## HfZrSe4 [Pmmn, no. 59]
PBE results
volume: 24.1 Å³ per atom

## Mo4SeTe7 [P3m1]
HSE06 results
calculated smallest direct gap: 0.793 eV

## TaWN2 [Pmm2], +3% biaxial strain in the (010) plane, other dimensions held
PBE results
mean distance to the nearest neighbour: 2.255 Å
shortest distance from Ta to its first shell of neighbours: 2.260 Å
longest distance from Ta to its first shell of neighbours: 2.284 Å

## InGaAl2O6 [R3], +3% uniaxial strain along [11-20], other dimensions held
MACE-MPA-0 (machine-learned potential) results
energy relative to the unstrained cell: 9.645 meV/atom
uniaxial stress, positive in tension: 9.998 GPa

## LiBaP [P-62m, no. 189], +2.4% (0001) biaxial strain, out-of-plane dimension fixed
PBE+D3(BJ) results
energy relative to the unstrained cell: 7.281 meV/atom
mean in-plane stress, positive in tension: 1.808 GPa

## Mg4Zn3O7 [R-3m, no. 166]
r2SCAN results
calculated smallest direct gap: 2.638 eV

## ZrGeSi2O8 [Cmm2, no. 35]
SevenNet-0+D3(BJ) (machine-learned potential) results
shear modulus (Hill average): 121.9 GPa
Young's modulus (Hill average): 311.3 GPa

## Pd3Au2CoSn2 [Pmm2]
rVV10 results
remark: not the ground state; doubtful: it includes the strain energy of another functional's geometry
formation energy: -0.10 eV per atom